We ran DFT-r2SCAN on Cu1 Mn1 Ni1 Zn1 [F-43m, #216] and found that its electronic DOS at the Fermi energy is 0.49 per eV per atom.

We ran r2SCAN+rVV10 on Ac1 Au2 Rb1 Sb2 [P-3m1, #164] and found that its electronic DOS at the Fermi energy is 0.15 per eV per atom.

We ran DFT-r2SCAN on Ca1 Ir4 La5 [C2/m, #12] and found that its electronic DOS at the Fermi energy is 0.46 per eV per atom.

When Ba2 Ga2 Pd3 [C2/m, #12] is calculated with DFT-r2SCAN, the electronic DOS at the Fermi energy is 0.58 per eV per atom.